Co8NbW3 in P-4m2, #115
functional: r2SCAN meta-GGA
density of states N(E) averaged over approximately EF ± 0.4 eV: 1.035 states/eV per atom
spin polarization P close to the Fermi level: -22.57 %
maximum spin magnetic moment on a single atom: 1.878 μB

BiGeSe2Y4 in Imma, #74
functional: r2SCAN-L
density of states N(E) averaged over approximately EF ± 0.4 eV: 0.287 states/eV per atom

4Hb-TaS2 in P63/mmc, +3% uniaxial strain along [1-100], other dimensions held
functional: DFT-LDA
density of states N(E) averaged over approximately EF ± 0.4 eV: 0.550 states/eV per atom

CrWZr10 in P-1, #2, -0.8% biaxial strain in the (001) plane
functional: HSE06 hybrid DFT
density of states N(E) averaged over approximately EF ± 0.4 eV: 0.977 states/eV per atom

S5Sn3Te3Zr in P3m1, #156
functional: TM
density of states N(E) averaged over approximately EF ± 0.4 eV: 0.245 states/eV per atom

Hf4ZrS8Te2 in P3m1
functional: MVS
density of states N(E) averaged over approximately EF ± 0.4 eV: 0.203 states/eV per atom

Zn2In2GaGe in P1
functional: HSE06 hybrid DFT
density of states N(E) averaged over approximately EF ± 0.4 eV: 0.302 states/eV per atom

ordered WGe0.75Si1.25 in Cm, #8, +1.2% biaxial strain in the (010) plane
functional: AM05
density of states N(E) averaged over approximately EF ± 0.4 eV: 0.190 states/eV per atom
E(ε) − E(0): 7.162 meV per atom
half-trace of the in-plane stress tensor (compression negative): 6.294 GPa

MgTi2O4 in Cmcm, -1.5% biaxial strain in the (001) plane
functional: DFT (PBEsol)
density of states N(E) averaged over approximately EF ± 0.4 eV: 0.391 states/eV per atom
E(ε) − E(0): 5.989 meV per atom
half-trace of the in-plane stress tensor (compression negative): -6.470 GPa

NbS3Se5W3 in P3m1, #156, +2% biaxial strain in the (0001) plane
functional: DFT-LDA
density of states N(E) averaged over approximately EF ± 0.4 eV: 0.247 states/eV per atom

CsVSe2 in C2/c, no spin
functional: DFT (PBEsol)
density of states N(E) averaged over approximately EF ± 0.4 eV: 0.674 states/eV per atom
relative energy vs. FM start: 13.08 meV per V atom

Al6Mn in Cmcm, #63, -0.8% uniaxial strain along [010]
functional: r2SCAN+rVV10
density of states N(E) averaged over approximately EF ± 0.4 eV: 0.304 states/eV per atom
E(ε) − E(0): 0.610 meV per atom
σ_uniaxial (tensile > 0): -1.582 GPa

Mg6Pt5Rh in Cmmm, #65, -4.5% uniaxial strain along [010], other dimensions held
functional: LDA (VWN)
density of states N(E) averaged over approximately EF ± 0.4 eV: 0.239 states/eV per atom

MnNi2PtW2 in P4mm, #99, +1.6% biaxial strain in the (100) plane, other dimensions held
functional: SOGGA
density of states N(E) averaged over approximately EF ± 0.4 eV: 0.918 states/eV per atom
maximum spin magnetic moment on a single atom: 2.839 μB

Co2Ge2La in I4/mmm, #139
functional: LDA+U
density of states N(E) averaged over approximately EF ± 0.4 eV: 0.863 states/eV per atom

IrNi7Ge4 in P-3m1
functional: optB88-vdW
density of states N(E) averaged over approximately EF ± 0.4 eV: 0.545 states/eV per atom

V3Se4Te2 in P3m1, no spin
functional: r2SCAN-L
density of states N(E) averaged over approximately EF ± 0.4 eV: 0.871 states/eV per atom

CaPd4O8 in R-3m, -3% biaxial strain in the (0001) plane
functional: DFT-LDA
remark: doubtful: the average over energy may be far from the value at the Fermi level itself, and can even change the other way
density of states N(E) averaged over approximately EF ± 0.4 eV: 0.803 states/eV per atom

C2Ga2NbZr3 in P3m1, #156
functional: vdW-DF
density of states N(E) averaged over approximately EF ± 0.4 eV: 0.383 states/eV per atom

HfN3Ti2 in C2/m, #12, +1% biaxial strain in the (010) plane, other dimensions held
functional: SCAN
density of states N(E) averaged over approximately EF ± 0.4 eV: 0.391 states/eV per atom

BaRuNi3O8 in R-3m
functional: DFT (PBEsol)
density of states N(E) averaged over approximately EF ± 0.4 eV: 0.738 states/eV per atom
spin polarization P close to the Fermi level: 20.96 %
maximum spin magnetic moment on a single atom: 0.227 μB

TlCoF3 in P4/mmm
functional: optB86b-vdW
density of states N(E) averaged over approximately EF ± 0.4 eV: 0.721 states/eV per atom
maximum spin magnetic moment on a single atom: 2.650 μB

TaNbZn4Tl2 in P4/mmm, +1% biaxial strain in the (110) plane, other dimensions held
functional: r2SCAN meta-GGA
density of states N(E) averaged over approximately EF ± 0.4 eV: 0.271 states/eV per atom
E(ε) − E(0): 2.773 meV per atom
half-trace of the in-plane stress tensor (compression negative): 2.733 GPa

CrSe4Zn3 in P-43m, #215, spins ferromagnetic
functional: r2SCAN meta-GGA
density of states N(E) averaged over approximately EF ± 0.4 eV: 0.432 states/eV per atom
spin polarization P close to the Fermi level: 100 %
maximum spin magnetic moment on a single atom: 3.644 μB

C2SiTaTi3 in Cmcm, #63
functional: r2SCAN+SOC
density of states N(E) averaged over approximately EF ± 0.4 eV: 0.385 states/eV per atom

AsMnMo in P-43m, #215
functional: AM05
density of states N(E) averaged over approximately EF ± 0.4 eV: 0.481 states/eV per atom

Pt2NiGe in Fmmm
functional: MS1
remark: doubtful: the average over energy may be far from the value at the Fermi level itself, and can even change the other way
density of states N(E) averaged over approximately EF ± 0.4 eV: 0.531 states/eV per atom

Ni2ScY5Zn4 in C2/m, #12, +3% biaxial strain in the (001) plane
functional: AM05
density of states N(E) averaged over approximately EF ± 0.4 eV: 0.766 states/eV per atom

InLa2Te in Imma, #74
functional: SG4
density of states N(E) averaged over approximately EF ± 0.4 eV: 0.761 states/eV per atom

Ru6Ti5 in Immm, #71, +1% biaxial strain in the (100) plane
functional: WC
density of states N(E) averaged over approximately EF ± 0.4 eV: 0.717 states/eV per atom

ordered Ta0.5Nb0.5Mo6 in R-3, #148, +1.5% biaxial strain in the (0001) plane, other dimensions held
functional: DFT (PBEsol)
density of states N(E) averaged over approximately EF ± 0.4 eV: 0.572 states/eV per atom
E(ε) − E(0): 12.93 meV per atom
half-trace of the in-plane stress tensor (compression negative): 8.480 GPa

ordered RuNi3Si1.5Ge0.5 in Pm, #6, -0.5% biaxial strain in the (100) plane
functional: r2SCAN meta-GGA
density of states N(E) averaged over approximately EF ± 0.4 eV: 0.571 states/eV per atom
E(ε) − E(0): 0.564 meV per atom
half-trace of the in-plane stress tensor (compression negative): -1.508 GPa